formula & space group & case & functional & remark & result \\
\hline
Ga$_{2}$LuSrZn$_{2}$ & P$\bar{3}$m1 & - & PBEsol & - & lowest optical-branch frequency at the BZ center (negative for an imaginary mode) 84.19 cm-1; phonon-limited basal-plane resistivity at room temperature 18.45 μΩ cm; phonon-limited resistivity along the c axis at room temperature 41.01 μΩ cm; EPC constant λ 0.354; electron MFP at room temperature 8.276 nm \\
BaCuIrNi & R3m & +1.6% biaxial strain in the (0001) plane & PET-OMat-S (machine-learned potential) & - & lowest optical-branch frequency at the BZ center (negative for an imaginary mode) 46.75 cm-1 \\
Br$_{2}$FLa & P6$_{3}$/mmc & +1.5% uniaxial strain along [11-20] & rVV10 & - & lowest optical-branch frequency at the BZ center (negative for an imaginary mode) 20.75 cm-1 \\
O$_{6}$RuSrTe & P312 & - & HSE06 & - & lowest optical-branch frequency at the BZ center (negative for an imaginary mode) 118.4 cm-1 \\
BiCaClMg & R$\bar{3}$m & - & rVV10 & - & lowest optical-branch frequency at the BZ center (negative for an imaginary mode) 45.27 cm-1 \\
LaNaSe$_{4}$Sr$_{2}$ & P2/m & - & r2SCAN & - & lowest optical-branch frequency at the BZ center (negative for an imaginary mode) 64.18 cm-1; ε$_{∞}$ (isotropic average) 5.104; long-wavelength refractive index n$_{∞}$ averaged over polarisation directions 2.259 \\
N$_{3}$NbTa$_{2}$ & Amm2 & - & SevenNet-0 (machine-learned potential) & - & lowest optical-branch frequency at the BZ center (negative for an imaginary mode) 99.31 cm-1 \\
Al$_{2}$As$_{2}$GaSb & Pm & - & MACE-MPA-0 (machine-learned potential) & - & lowest optical-branch frequency at the BZ center (negative for an imaginary mode) 47.50 cm-1 \\
Be$_{2}$GeP$_{4}$Sn & I$\bar{4}$ & - & PET-OMat-S+D3(BJ) (machine-learned potential) & - & lowest optical-branch frequency at the BZ center (negative for an imaginary mode) 114.1 cm-1 \\
AlCa$_{2}$O$_{6}$Ta & R$\bar{3}$ & - & SevenNet-0 (machine-learned potential) & - & lowest optical-branch frequency at the BZ center (negative for an imaginary mode) 25.89 cm-1 \\
TiTa4NbC6 & P3m1 & - & PET-MAD-S 1.6 (machine-learned potential) & - & lowest optical-branch frequency at the BZ center (negative for an imaginary mode) 70.47 cm-1 \\
GeTa$_{5}$ & Cmmm & on the lattice of Ta5Sn & PBEsol & - & lowest optical-branch frequency at the BZ center (negative for an imaginary mode) 31.41 cm-1 \\
LaPt$_{2}$Y & Amm2 & +0.8% biaxial strain in the (001) plane & r2SCAN & - & lowest optical-branch frequency at the BZ center (negative for an imaginary mode) 64.44 cm-1 \\
Ga3PAs2 & I-4m2 & - & r2SCAN & - & lowest optical-branch frequency at the BZ center (negative for an imaginary mode) 79.62 cm-1; κ$_{l}$,avg (300 K) 36.45 W/mK; lattice contribution to the thermal conductivity normal to the c axis at room temperature 39.80 W/mK; mean phonon thermal conductivity κ$_{ph}$ at room temperature, excluding phonon-isotope scattering 37.30 W/mK \\
GaSc$_{3}$Zn$_{2}$ & P$\bar{3}$m1 & - & PBEsol & - & lowest optical-branch frequency at the BZ center (negative for an imaginary mode) 100.7 cm-1 \\
N$_{4}$Zr$_{3}$ & R$\bar{3}$m & -0.8% biaxial strain in the (0001) plane & PBEsol & - & lowest optical-branch frequency at the BZ center (negative for an imaginary mode) 91.67 cm-1; κ$_{l}$,avg (300 K) 10.42 W/mK; lattice contribution to the thermal conductivity normal to the c axis at room temperature 11.36 W/mK; lattice thermal conductivity parallel to c (300 K) 8.555 W/mK; mean phonon thermal conductivity κ$_{ph}$ at room temperature, excluding phonon-isotope scattering 10.59 W/mK \\
Cd$_{3}$Te$_{4}$Zn & P3m1 & - & r²SCAN+D3(BJ)-ATM & - & lowest optical-branch frequency at the BZ center (negative for an imaginary mode) 23.75 cm-1 \\
B$_{4}$LuY$_{3}$ & Cm & -0.8% biaxial strain in the (001) plane & MACE-MPA-0 (machine-learned potential) & - & lowest optical-branch frequency at the BZ center (negative for an imaginary mode) 78.96 cm-1 \\
FrLuO$_{2}$ & P6$_{3}$/mmc & - & PET-MAD-S 1.6 (machine-learned potential) & - & lowest optical-branch frequency at the BZ center (negative for an imaginary mode) 30.12 cm-1 \\
AuBi$_{3}$Co & P2$_{1}$/m & - & PET-OMat-S (machine-learned potential) & - & lowest optical-branch frequency at the BZ center (negative for an imaginary mode) 29.01 cm-1 \\
Mo$_{4}$Nb$_{3}$Ta$_{2}$ & P$\bar{3}$m1 & - & PBEsol & - & lowest optical-branch frequency at the BZ center (negative for an imaginary mode) 107.9 cm-1; phonon-limited basal-plane resistivity at room temperature 7.187 μΩ cm; phonon-limited resistivity along the c axis at room temperature 8.046 μΩ cm; EPC constant λ 0.341; electron MFP at room temperature 11.68 nm \\
Ti3AlC & Pm-3m & +1.5% uniaxial strain along [110] & HSEsol & - & lowest optical-branch frequency at the BZ center (negative for an imaginary mode) 217.0 cm-1 \\
S$_{2}$V & P6$_{3}$mc & - & LDA & doubtful & lowest optical-branch frequency at the BZ center (negative for an imaginary mode) 41.29 cm-1 \\
B31 NiSi & - & - & MACE-MPA-0 (machine-learned potential) & - & lowest optical-branch frequency at the BZ center (negative for an imaginary mode) 144.7 cm-1 \\